DFT results

crystal; case; functional; remark; result
cubic yttrium(III) oxide; aluminum substitutional on yttrium complexed with a calcium substitutional on yttrium, charge state -1, at the Y site coordinated by 6 O at 2.25–2.33 Å; r2SCAN; -; "q_Bader(O) for one atom 3.7 Å from the defect center -1.43 e; q_Bader(O) for one atom 3.8 Å from the defect center -1.58 e; q_Bader(O) for one atom 4.0 Å from the defect center -1.47 e; q_Bader(Y) for one atom 4.0 Å from the defect center 2.19 e; q_Bader(O) for one atom 4.3 Å from the defect center -1.46 e; q_Bader(Y) for one atom 4.9 Å from the defect center 2.21 e"
uncovered (110) face of molybdenum; band of the antisymmetric C-H stretch of CH3 bonded to Mo and Si (2 modes per cell) at the reacting site before the step F* + SiMe3* → SiMe3F (earlier: SiMe3F dissociates at its bond to F), slab model with a cell area of 1.1 nm²; r2SCAN+rVV10; not checked against measurements; absolute IR intensity A per cell (E-field perpendicular to the surface) 0.0 km/mol
amorphous GeSe2; one HCl molecule, at one cell's lowest site, centred 3.35 Å from the nearest atom of the undisturbed glass, closest contact H to Se 2.35 Å; r2SCAN+rVV10; "not checked against measurements; a learned potential made the glass"; "dissolution energy (referenced to the free gas, negative if favorable) -0.37 eV; ZPE term in the dissolution energy 0.03 eV"
protolytic elimination of HBr from BBr3 + H2O2 to form BBr2OOH in the gas phase; -; PBE0-D3(BJ)//ωB97X-D3(BJ); -; reaction enthalpy ΔH_r (298 K) -55.1 kJ mol⁻¹